First-principles data

Task: estimate the WC result for GeO<sub>2</sub> (space group I-4).
Answer: calculated band gap 3.97 eV
When GeO2 (rutile, P42/mnm) is measured, the optical gap is 5.35 eV (direct-allowed transition).

Q: What does GW (G0W0@PBE) give for ordered Mg<sub>0.5</sub>Zn<sub>0.5</sub>Se (space group R3m) (under biaxial strain of -3.6% in the (0001) plane, other dimensions fixed)?
A: The calculated band gap is 3.16 eV.